indium gallium oxide (amorphous, 1 In per 1 Ga), O atom (bonded to 1 In and 3 Ga; 3.93 Å from the defect) at interstitial H (charge +1; as a hydroxyl; nearest metals Ga at 2.5 Å, In at 2.6 Å, Ga at 2.6 Å, Ga at 2.7 Å and In at 2.8 Å); r²SCAN (remark: such values missed their lab check; a learned potential made the glass; includes a lasting rearrangement of the glass); ¹⁷O quadrupolar coupling constant C_Q: 2.94 MHz; quadrupole asymmetry parameter η: 0.49
amorphous In-Ga oxide (In:Ga = 3:1), O atom (bonded to 4 In; to 3 In without the defect; 2.83 Å from the defect) at an O vacancy (charge 0; the missing O was bonded to 3 In and 1 Ga; nearest metals In at 1.5 Å, In at 2.4 Å, Ga at 2.5 Å, In at 2.6 Å and In at 2.8 Å); LAK on r2SCAN geometries (remark: such values missed their lab check; a learned potential made the glass; it may ionize in a larger cell; includes a lasting rearrangement of the glass); ¹⁷O quadrupolar coupling constant C_Q: 2.33 MHz
amorphous 1:4:1 indium-gallium-zinc oxide, O atom (bonded to 2 Ga and 2 Zn; 3.45 Å from the defect) at interstitial H (charge +1; as a hydroxyl; nearest metals Ga at 2.4 Å, Zn at 2.5 Å, In at 2.6 Å, In at 2.8 Å and Zn at 3.4 Å); LAK on r2SCAN geometries (remark: such values missed their lab check; a learned potential made the glass; the sign means little, as η is near 1); ¹⁷O quadrupolar coupling constant C_Q: 4.16 MHz
gallium zinc oxide (amorphous, 2 Ga per 1 Zn), O atom (bonded to 3 Ga and 1 Zn; to 2 Ga and 1 Zn without the defect; 2.79 Å from the defect) at an O vacancy holding one H (charge -1; as H on metal; the missing O was bonded to 3 Ga; nearest metals Ga at 1.2 Å, Ga at 1.8 Å, Ga at 2.8 Å, Ga at 2.9 Å and Zn at 3.5 Å); LAK on r2SCAN geometries (remark: such values missed their lab check; a learned potential made the glass; metals trap two of the electrons); ¹⁷O quadrupolar coupling constant C_Q: -1.25 MHz
amorphous Ga-Zn oxide (Ga:Zn = 1:5), O atom (bonded to 1 Ga and 2 Zn; 2.79 Å from the defect) at an O vacancy holding two H (charge +2; as one H on metal and a hydroxyl; the missing O was bonded to 1 Ga and 3 Zn; nearest metals Ga at 1.7 Å, Zn at 2.1 Å, Zn at 2.1 Å, Zn at 2.3 Å and Zn at 3.4 Å); r²SCAN (remark: such values missed their lab check; a learned potential made the glass); ¹⁷O quadrupolar coupling constant C_Q: 4.77 MHz; quadrupole asymmetry parameter η: 0.21
indium zinc oxide (amorphous, 1 In per 5 Zn), O atom (bonded to 1 In and 3 Zn; 3.02 Å from the defect) at an O vacancy holding one H (charge +1; as H on metal; the missing O was bonded to 2 In and 2 Zn; nearest metals Zn at 2.0 Å, Zn at 2.0 Å, In at 2.2 Å, In at 2.9 Å and Zn at 3.2 Å); LAK on r2SCAN geometries (remark: such values missed their lab check; a learned potential made the glass); ¹⁷O quadrupolar coupling constant C_Q: 2.31 MHz
amorphous In-Ga-Zn oxide (In:Ga:Zn = 5:1:3), O atom (bonded to 2 In and 1 Ga; 3.21 Å from the defect) at an O vacancy (charge 0; the missing O was bonded to 2 In, 1 Ga and 1 Zn; nearest metals In at 1.7 Å, In at 1.9 Å, Zn at 2.6 Å, Ga at 3.2 Å and Ga at 3.3 Å); r²SCAN (remark: such values missed their lab check; a learned potential made the glass); ¹⁷O quadrupolar coupling constant C_Q: -3.27 MHz; quadrupole asymmetry parameter η: 0.47
amorphous Ga2O3, O atom (bonded to 3 Ga; 3.08 Å from the defect) (the lower in coupling of 2 such) at an O vacancy holding one H (charge +1; as H on metal; the missing O was bonded to 3 Ga; nearest metals Ga at 1.6 Å, Ga at 2.8 Å, Ga at 3.0 Å, Ga at 3.1 Å and Ga at 3.3 Å); LAK on r2SCAN geometries (remark: such values missed their lab check; a learned potential made the glass); ¹⁷O quadrupolar coupling constant C_Q: 5.04 MHz
amorphous 1:3:2 indium-gallium-zinc oxide, O atom (bonded to 2 Ga and 1 Zn; 3.44 Å from the defect) at an O vacancy (charge 0; the missing O was bonded to 2 In, 1 Ga and 1 Zn; nearest metals In at 1.8 Å, Zn at 1.9 Å, In at 2.3 Å, Zn at 3.2 Å and Ga at 3.2 Å); r²SCAN (remark: such values missed their lab check; a learned potential made the glass; includes a lasting rearrangement of the glass; the sign means little, as η is near 1); ¹⁷O quadrupolar coupling constant C_Q: -2.25 MHz; quadrupole asymmetry parameter η: 1
indium zinc oxide (amorphous, 2 In per 1 Zn), O atom (bonded to 2 In and 2 Zn; 3.22 Å from the defect) at an O vacancy (charge +2; the missing O was bonded to 2 In and 1 Zn; nearest metals In at 2.1 Å, Zn at 2.4 Å, In at 3.0 Å, Zn at 3.0 Å and In at 3.2 Å); r²SCAN (remark: such values missed their lab check; a learned potential made the glass; includes a lasting rearrangement of the glass; the sign means little, as η is near 1); ¹⁷O quadrupolar coupling constant C_Q: -1.67 MHz; quadrupole asymmetry parameter η: 0.94
indium gallium oxide (amorphous, 2 In per 1 Ga), O atom (of a hydroxyl; neighbours In at 2.17 Å (which has 6 O), In at 2.20 Å (6 O), In at 2.44 Å (6 O); H at 1.020 Å; 1.02 Å from the defect) at interstitial H (charge +1; as a hydroxyl; nearest metals In at 2.5 Å, In at 2.6 Å, In at 2.8 Å, Ga at 2.8 Å and In at 3.1 Å); r²SCAN (remark: such values missed their lab check; a learned potential made the glass); ¹⁷O quadrupolar coupling constant C_Q: -3.18 MHz; quadrupole asymmetry parameter η: 0.41
amorphous In-Ga-Zn oxide (In:Ga:Zn = 1:1:4), O atom (bonded to 2 In and 2 Zn; 2.58 Å from the defect) at an O vacancy (charge +2; the missing O was bonded to 1 In, 1 Ga and 2 Zn; nearest metals Zn at 2.6 Å, In at 2.6 Å, Ga at 2.7 Å, Zn at 2.8 Å and Ga at 3.2 Å); LAK on r2SCAN geometries (remark: such values missed their lab check; a learned potential made the glass); ¹⁷O quadrupolar coupling constant C_Q: -2.77 MHz
amorphous 1:1:2 indium-gallium-zinc oxide, O atom (bonded to 1 In, 1 Ga and 1 Zn; 3.56 Å from the defect) at two interstitial H from a split H2 (charge 0; as one H on metal and a hydroxyl; the metals nearest to either H are Zn at 1.6 Å, Zn at 2.5 Å, In at 2.6 Å, In at 2.6 Å and In at 2.8 Å); HSE06 on r2SCAN geometries (remark: such values missed their lab check; a learned potential made the glass); ¹⁷O quadrupolar coupling constant C_Q: 5.50 MHz
InGaZnO<sub>4</sub> with an amorphous structure, O atom (bonded to 1 In, 1 Ga and 1 Zn; 2.83 Å from the defect) at an O vacancy holding one H (charge -1; as H on metal; the missing O was bonded to 2 Ga and 1 Zn; nearest metals Ga at 1.5 Å, Ga at 1.5 Å, Zn at 2.0 Å, Zn at 3.8 Å and In at 3.8 Å); LAK on r2SCAN geometries (remark: such values missed their lab check; a learned potential made the glass; metals trap two of the electrons, and in HSE06 such forms are almost never as stable as charge +1); ¹⁷O quadrupolar coupling constant C_Q: 3.95 MHz
indium zinc oxide (amorphous, 5 In per 1 Zn), O atom (bonded to 3 In; 3.16 Å from the defect) at an O vacancy (charge 0; the missing O was bonded to 3 In; nearest metals In at 1.6 Å, In at 1.7 Å, In at 2.0 Å and In at 3.8 Å); r²SCAN (remark: such values missed their lab check; a learned potential made the glass); ¹⁷O quadrupolar coupling constant C_Q: 5.85 MHz; quadrupole asymmetry parameter η: 0.41
amorphous 4:1:1 indium-gallium-zinc oxide, O atom (neighbours In at 2.03 Å (which has 4 O), Zn at 2.07 Å (5 O), In at 2.08 Å (5 O); 2.81 Å from the defect) at an O vacancy (charge 0; the missing O was bonded to 4 In; nearest metals In at 2.0 Å, In at 2.1 Å, In at 2.5 Å, In at 2.7 Å and Ga at 3.4 Å); LAK on r2SCAN geometries (remark: such values missed their lab check; a learned potential made the glass); ¹⁷O quadrupolar coupling constant C_Q: 5.57 MHz; quadrupole asymmetry parameter η: 0.50
gallium zinc oxide (amorphous, 1 Ga per 2 Zn), O atom (bonded to 2 Ga and 2 Zn; 2.92 Å from the defect) at an O vacancy holding one H (charge +1; as H on metal; the missing O was bonded to 1 Ga and 2 Zn; nearest metals Ga at 1.7 Å, Zn at 1.9 Å, Zn at 3.3 Å, Zn at 3.3 Å and Ga at 3.3 Å); HSE06 on r2SCAN geometries (remark: such values missed their lab check; a learned potential made the glass); ¹⁷O quadrupolar coupling constant C_Q: -5.22 MHz
indium gallium oxide (amorphous, 1 In per 2 Ga), O atom (bonded to 3 Ga; 2.85 Å from the defect) at an O vacancy holding one H (charge -1; as H on metal; the missing O was bonded to 2 In and 1 Ga; nearest metals In at 1.9 Å, In at 1.9 Å, Ga at 1.9 Å, In at 3.3 Å and Ga at 3.5 Å); r²SCAN (remark: such values missed their lab check; a learned potential made the glass; metals trap two of the electrons, and in HSE06 such forms are almost never as stable as charge +1); ¹⁷O quadrupolar coupling constant C_Q: 4.75 MHz; quadrupole asymmetry parameter η: 0.71
amorphous 2:1:2 indium-gallium-zinc oxide, O atom (bonded to 1 In, 1 Ga and 1 Zn at 1.81 to 2.11 Å), defect-free quenched configuration #6; r²SCAN (remark: such values missed their lab check; a learned potential made the glass); ¹⁷O quadrupolar coupling constant C_Q: 4.71 MHz; quadrupole asymmetry parameter η: 0.76
amorphous In-Ga-Zn oxide (In:Ga:Zn = 3:1:1), O atom (bonded to 3 In and 1 Zn; 2.81 Å from the defect) at an O vacancy (charge 0; the missing O was bonded to 2 In, 1 Ga and 1 Zn; nearest metals Ga at 1.4 Å, In at 2.0 Å, In at 2.2 Å, Zn at 2.6 Å and Ga at 3.2 Å); r²SCAN (remark: such values missed their lab check; a learned potential made the glass; it may ionize in a larger cell); ¹⁷O quadrupolar coupling constant C_Q: -2.28 MHz; quadrupole asymmetry parameter η: 0.43
amorphous 2:1:3 indium-gallium-zinc oxide, O atom (bonded to 3 Zn; 3.62 Å from the defect) at an O vacancy (charge 0; the missing O was bonded to 2 In and 1 Zn; nearest metals In at 1.7 Å, In at 2.2 Å, Zn at 2.4 Å, In at 3.0 Å and In at 3.1 Å); LAK on r2SCAN geometries (remark: such values missed their lab check; a learned potential made the glass); ¹⁷O quadrupolar coupling constant C_Q: 4.72 MHz
indium zinc oxide (amorphous, 1 In per 2 Zn), O atom (neighbours Zn at 1.98 Å (which has 4 O), Zn at 1.99 Å (4 O), Zn at 2.00 Å (4 O), In at 2.08 Å (5 O); 2.38 Å from the defect) at an O vacancy (charge +2; the missing O was bonded to 2 In and 2 Zn; nearest metals In at 2.4 Å, Zn at 2.5 Å, Zn at 2.7 Å, In at 2.8 Å and Zn at 2.9 Å); LAK on r2SCAN geometries (remark: such values missed their lab check; a learned potential made the glass; includes a lasting rearrangement of the glass); ¹⁷O quadrupolar coupling constant C_Q: -3.21 MHz; quadrupole asymmetry parameter η: 0.51
amorphous In-Ga-Zn oxide (In:Ga:Zn = 2:3:1), O atom (bonded to 2 In and 1 Ga; 2.17 Å from the defect) at an O vacancy holding two H (charge +2; as one H on metal and a hydroxyl; the missing O was bonded to 2 In and 1 Ga; nearest metals Ga at 1.8 Å, In at 2.1 Å, In at 2.5 Å, Ga at 2.9 Å and Zn at 3.1 Å); r²SCAN (remark: such values missed their lab check; a learned potential made the glass); ¹⁷O quadrupolar coupling constant C_Q: 4.81 MHz; quadrupole asymmetry parameter η: 0.08
gallium zinc oxide (amorphous, 5 Ga per 1 Zn), O atom (bonded to 3 Ga at 1.85 to 1.89 Å) (the 4th highest in coupling of 4 such), defect-free quenched configuration #8; r²SCAN (remark: such values missed their lab check; a learned potential made the glass); ¹⁷O quadrupolar coupling constant C_Q: 4.17 MHz; quadrupole asymmetry parameter η: 0.10
In<sub>2</sub>O<sub>3</sub> with an amorphous structure, O atom (bonded to 4 In; 3.01 Å from the defect) at interstitial H (charge -1; as H on metal; nearest metals In at 1.9 Å, In at 2.0 Å, In at 2.8 Å, In at 3.3 Å and In at 3.6 Å); LAK on r2SCAN geometries (remark: such values missed their lab check; a learned potential made the glass; usually not the lowest form at this charge); ¹⁷O quadrupolar coupling constant C_Q: 2.29 MHz
indium gallium oxide (amorphous, 1 In per 5 Ga), O atom (bonded to 3 Ga; 3.06 Å from the defect) at an O vacancy holding one H (charge +1; as H on metal; the missing O was bonded to 1 In and 2 Ga; nearest metals Ga at 2.0 Å, In at 2.1 Å, Ga at 3.0 Å, Ga at 3.1 Å and Ga at 3.6 Å); LAK on r2SCAN geometries (remark: such values missed their lab check; a learned potential made the glass); ¹⁷O quadrupolar coupling constant C_Q: 4.04 MHz
indium zinc oxide (amorphous, 1 In per 3 Zn), O atom (bonded to 4 Zn; 3.11 Å from the defect) at interstitial H (charge -1; as a hydroxyl; nearest metals Zn at 2.5 Å, Zn at 2.6 Å, Zn at 2.7 Å, Zn at 2.7 Å and In at 2.9 Å); LAK on r2SCAN geometries (remark: such values missed their lab check; a learned potential made the glass; it may ionize in a larger cell; metals trap two of the electrons, and in HSE06 such forms are almost never as stable as charge +1; includes a lasting rearrangement of the glass; the sign means little, as η is near 1); ¹⁷O quadrupolar coupling constant C_Q: 2.37 MHz
amorphous 3:2:1 indium-gallium-zinc oxide, O atom (bonded to 3 In and 1 Zn at 1.94 to 2.54 Å), defect-free quenched configuration #4; HSE06 on r2SCAN geometries (remark: such values missed their lab check; a learned potential made the glass); ¹⁷O quadrupolar coupling constant C_Q: 4.83 MHz
amorphous 1:3:6 indium-gallium-zinc oxide, O atom (bonded to 1 Ga and 2 Zn; 2.97 Å from the defect) at interstitial H (charge -1; as H on metal; nearest metals Zn at 1.7 Å, Ga at 1.9 Å, Zn at 2.1 Å, Ga at 2.4 Å and Zn at 2.9 Å); HSE06 on r2SCAN geometries (remark: such values missed their lab check; a learned potential made the glass; usually not the lowest form at this charge); ¹⁷O quadrupolar coupling constant C_Q: 4.47 MHz
amorphous In-Ga-Zn oxide (In:Ga:Zn = 10:1:1), O atom (bonded to 3 In and 1 Ga; 3.86 Å from the defect) at an O vacancy (charge +2; the missing O was bonded to 2 In and 1 Zn; nearest metals Zn at 1.9 Å, In at 2.2 Å, In at 2.3 Å, In at 3.2 Å and In at 3.5 Å); LAK on r2SCAN geometries (remark: such values missed their lab check; a learned potential made the glass); ¹⁷O quadrupolar coupling constant C_Q: 3.55 MHz